Relaxed structures from a DFT study of the aqueous oxidation of the Ge-Ge bond of GeH(GeH3)2-GeH3 (a cluster model of germanium) by ClO⁻; 3 further explicit waters, one-step oxidation

They can include metastable forms and fragments. Learned potentials proposed many of the starting structures.

The reactants' complex (1 Cl, 4 Ge, 16 H and 4 O atoms, charge -1, singlet), relaxed in B3LYP-D4 in a continuum of water:
25
pbc="F F F"
Ge 3.138 -1.674 -0.372
Ge 1.261 -1.274 1.133
Ge -0.824 -1.994 0.096
Ge 1.289 1.034 1.916
O -1.48 1.804 -0.727
Cl -1.606 3.499 -0.82
O -3.278 0.703 -2.358
O 0.665 1.128 -2.163
O -2.664 1.056 1.534
H 4.481 -1.336 0.312
H 3.183 -3.154 -0.812
H 3.026 -0.807 -1.644
H 1.479 -2.176 2.376
H -0.639 -3.42 -0.47
H -1.971 -2.04 1.126
H -1.243 -1.075 -1.065
H 2.558 1.264 2.769
H 0.068 1.354 2.806
H 1.317 2.035 0.747
H -2.607 1.132 -1.751
H -3.075 -0.242 -2.299
H 1.19 0.524 -1.617
H -0.121 1.37 -1.595
H -2.195 1.341 0.697
H -1.952 0.947 2.182

The products' complex (1 Cl, 4 Ge, 16 H and 4 O atoms, charge -1, singlet), relaxed in B3LYP-D4 in a continuum of water:
25
pbc="F F F"
Ge -1.602 2.28 0.948
Ge -1.585 -0.082 0.312
Ge -0.667 -1.633 1.958
Ge -0.798 0.505 -2.785
O -0.469 -0.233 -1.149
Cl 3.632 -2.261 -0.527
O 0.622 -2.781 -1.386
O 1.832 1.329 2.282
O 2.075 0.452 -0.31
H -2.706 3.052 0.196
H -1.854 2.415 2.463
H -0.24 2.918 0.613
H -2.976 -0.533 -0.199
H 0.866 -1.675 1.861
H -1.072 -1.166 3.371
H -1.227 -3.051 1.727
H 0.432 0.132 -3.622
H -2.096 -0.123 -3.32
H -0.941 2.022 -2.581
H 1.56 -2.649 -1.121
H 0.22 -1.888 -1.302
H 1.915 1.005 1.35
H 1.317 2.145 2.205
H 2.59 -0.388 -0.36
H 1.173 0.207 -0.625
